{"formula": "NbMo₂Se₆", "case": "2D sheet", "xc": "r2SCAN", "electron affinity χ [eV]": 5.4}